First-principles data

* Ca2MgBi2 (space group No. 36), mobile holes (h⁺): r2SCAN + SOC (remark: The undoped crystal's own electrons and holes change the coefficient by 10 μV/K or more up to 10¹⁸ per cm³ at 300 K, up to 10¹⁹ at 600 K and up to 10¹⁹ at 900 K, and the second set's often at heavier doping and lower temperature too. Those values, of which some even have their sign reversed, hang on the gap, and on giving electrons and holes the same relaxation time. r2SCAN usually makes a gap too narrow. HSE06 gives these bands a gap of 0.20 eV) Seebeck coefficient at 600 K (doping 1e+18 per cm³) 38 μV/K, Seebeck coefficient at 600 K (doping 1e+19 per cm³) 165 μV/K, Seebeck coefficient at 600 K (doping 1e+20 per cm³) 96 μV/K
* KCuZrSe3 (space group Cmcm), holes: r2SCAN + SOC (remark: The undoped crystal's own electrons and holes change the coefficient by 10 μV/K or more up to 10¹⁹ per cm³ at 600 K and up to 10¹⁹ at 900 K, and the second set's often at heavier doping and lower temperature too. Those values hang on the gap, and on giving electrons and holes the same relaxation time. r2SCAN usually makes a gap too narrow. HSE06 gives these bands a gap of 0.96 eV) Seebeck coefficient at 600 K (doping 1e+18 per cm³) 227 μV/K, Seebeck coefficient at 600 K (doping 1e+19 per cm³) 347 μV/K, Seebeck coefficient at 600 K (doping 1e+20 per cm³) 169 μV/K, Seebeck coefficient at 600 K (doping 1e+21 per cm³) 53 μV/K
* Cu3AuS2 (space group P1), electrons: HSE06 + SOC Seebeck coefficient at 600 K (doping 1e+18 per cm³) -540 μV/K, Seebeck coefficient at 600 K (doping 1e+19 per cm³) -345 μV/K, Seebeck coefficient at 600 K (doping 1e+20 per cm³) -169 μV/K, Seebeck coefficient at 600 K (doping 1e+21 per cm³) -49 μV/K
* BaGa4O7 (space group No. 176), mobile holes (h⁺): HSE06 + SOC Seebeck coefficient at 600 K (doping 1e+18 per cm³) 818 μV/K, Seebeck coefficient at 600 K (doping 1e+19 per cm³) 620 μV/K, Seebeck coefficient at 600 K (doping 1e+20 per cm³) 422 μV/K, Seebeck coefficient at 600 K (doping 1e+21 per cm³) 227 μV/K
* KSb4F13 (space group No. 87), n-type conduction: HSE06 + SOC Seebeck coefficient at 600 K (doping 1e+18 per cm³) -701 μV/K, Seebeck coefficient at 600 K (doping 1e+19 per cm³) -502 μV/K, Seebeck coefficient at 600 K (doping 1e+20 per cm³) -306 μV/K, Seebeck coefficient at 600 K (doping 1e+21 per cm³) -118 μV/K
* Cu2CdSiSe2S2 (space group No. 42), mobile holes (h⁺): r2SCAN + SOC (remark: The undoped crystal's own electrons and holes change the coefficient by 10 μV/K or more up to 10¹⁸ per cm³ at 900 K, and the second set's often at heavier doping and lower temperature too. Those values hang on the gap, and on giving electrons and holes the same relaxation time. r2SCAN usually makes a gap too narrow. HSE06 gives these bands a gap of 1.86 eV) Seebeck coefficient at 600 K (doping 1e+18 per cm³) 752 μV/K, Seebeck coefficient at 600 K (doping 1e+19 per cm³) 554 μV/K, Seebeck coefficient at 600 K (doping 1e+20 per cm³) 359 μV/K, Seebeck coefficient at 600 K (doping 1e+21 per cm³) 184 μV/K
* Ca2ZnPN (space group No. 11), n-type conduction: HSE06 + SOC Seebeck coefficient at 600 K (doping 1e+18 per cm³) -703 μV/K, Seebeck coefficient at 600 K (doping 1e+19 per cm³) -505 μV/K, Seebeck coefficient at 600 K (doping 1e+20 per cm³) -309 μV/K, Seebeck coefficient at 600 K (doping 1e+21 per cm³) -130 μV/K
* Cs7Au5O2 (space group No. 71), n-type conduction: r2SCAN + SOC (remark: The undoped crystal's own electrons and holes change the coefficient by 10 μV/K or more up to 10¹⁸ per cm³ at 900 K, and the second set's often at heavier doping and lower temperature too. Those values hang on the gap, and on giving electrons and holes the same relaxation time. r2SCAN usually makes a gap too narrow. HSE06 gives these bands a gap of 1.71 eV) Seebeck coefficient at 600 K (doping 1e+18 per cm³) -564 μV/K, Seebeck coefficient at 600 K (doping 1e+19 per cm³) -368 μV/K, Seebeck coefficient at 600 K (doping 1e+20 per cm³) -187 μV/K, Seebeck coefficient at 600 K (doping 1e+21 per cm³) -53 μV/K